Crystal; Case; Method; Remark; Result
Σ33(714) STGB with tilt axis [11-2] in face-centred cubic Cu; -; RPBE; not checked against measurements; work of separation into two free surfaces 2.06 J/m2
the fcc Ir(111) / 6.9 H atoms per nm² / fcc Ir(111) junction; listed from the bottom up, close-packed rows parallel, the two leads aligned; RPBE; "the same calculation in r2SCAN missed its lab check; an idealized interface"; work of separation at the weakest cut 3.29 J/m2